When AgCuGa₂O₄ (P6̄m2) is calculated with PBEsol+U (remark: without LO-TO splitting), the highest Γ-point phonon frequency is 717 cm-1.

We ran vdW-DF2 on Ag₂CdGeSe₃Te (Cm) (-0.8% (010) biaxial strain) (remark: without LO-TO splitting) and found that its highest Γ-point phonon frequency is 216 cm-1.

We ran SOGGA11 on LiSrBi (P6₃/mmc) (remark: without LO-TO splitting) and found that its highest Γ-point phonon frequency is 336 cm-1.

When V₆Nb (R3̄) (using the Ta₆Nb cell parameters) is calculated with DFT (r2SCAN) (remark: without LO-TO splitting), the highest Γ-point phonon frequency is 177 cm-1.